First-principles data

[HSE06] Pt1 Si1 Ta1 (space group Pnma): volume = 15.0 Å³/atom